Calculated properties

an O vacancy with added NH near the interface of amorphous SiO2 on amorphous InGaZnO4 (model 2), 1.3 Å into the amorphous InGaZnO4 from interface 2 by HSE06 (remark: one site in one model; one charge is only metastable; the glass itself may hold the carrier; the passivant doesn't stay bonded at the defect; the defect moves or rebonds away from this site; a nearby site is lower; a lower state of another sort isn't counted; includes a wider rearrangement of the stack; an unsure charge correction; this method missed its lab check) -> E(+4/+3) − E_V, with E_V of amorphous InGaZnO₄ 3.34 eV
rutile TiO₂, Al substitutional on Ti adjacent to a F substitutional on O (Al_Ti–F_O), charge +1, spin 1/2, about C1 symmetry, nucleus: Al with 5 O at 1.85 to 1.94 Å and 1 F at 1.92 Å, part of the defect, 1.94 Å from the atom with the most spin by r2SCAN on HSE06 geometries (remark: the sign means little, as η is near 1) -> ²⁷Al C_Q 3.56 MHz
cubic La2O3 (space group Ia-3), Pt on La's site, on the 24d site with 6 O neighbours at a mean 2.45 Å by r2SCAN -> platinum Bader net charge at a total defect charge of -3 -0.21 e
cluster of 6 Nb atoms on a MoSe₂ monolayer, unreacted with the surface by PBEsol (remark: the same calculation in r2SCAN+rVV10 missed its lab check) -> energy of the heaped or upright form relative to the flat-lying form -2.62 eV
h-BN (space group P6₃/mmc), Mg substitutional on B adjacent to N on the B site (Mg_B–N_B), at the measured lattice, charge 0, spin 1/2, about C1 symmetry, nucleus: N with 1 N at 1.31 Å, 1 B at 1.44 Å and 1 Mg at 1.94 Å, 1.31 Å from the atom with the most spin by PBEsol on HSE06 geometries -> ¹⁴N isotropic hyperfine coupling constant 3.45 MHz, dipolar hyperfine coupling T of ¹⁴N (A∥ = A_iso + 2T) 9.63 MHz, site spin magnetisation (Voronoi-cell integration) 0.190 electrons
clean Au(111), ordered monolayer of the phosphonic acid C11H23O3P (R-PO(OH)2 → RPO3H* + ½ H2, R = undec-10-enyl), 4.58 molecules per nm², 1 per cell by rev-vdW-DF2 (remark: this kind of calculation missed its lab check; such changes were mostly too negative; without the herringbone reconstruction) -> work function change upon coating -0.85 eV
wurtzite ZnO (space group P63mc), Li on Zn's site next to a vacancy of O, charge 0, spin 1/2, about Cs symmetry, nucleus: O with 4 Zn at 1.93 to 1.99 Å, 4.56 Å from the atom with the most spin by HSE06 (remark: this charge is never the stable one) -> integrated p spin density inside the atomic PAW sphere 0.013 electrons
Si on Hf's site near the interface of HfO2 on Si(001), 3.1 Å into the amorphous HfO2 from interface 1, the upper (001) face of Si against HfO2, at a site bonded to 6 O, Fermi level at the VBM of Si, against Si and hcp Hf by HISS (remark: one site in one model; a hybrid's energy for a metal is a doubtful reference; not checked against measurements) -> formation energy for a defect charge of 0 2.84 eV